DFT results

crystal & method & formation energy referenced to the atom in crystalline Si and the host in the same charge state [eV] \\
\hline
hydrogen jump along the Si⁰-Si¹⁺-O linkage (entry 29, Si-Si = 2.36 Å, Si-O-Si = 145°) in model H of a thick Si(001)-SiO$_{2}$ interface with net charge +1 & r2SCAN (VASP, on a learned potential's structure, repeats: 2x2x1) & -1.21 \\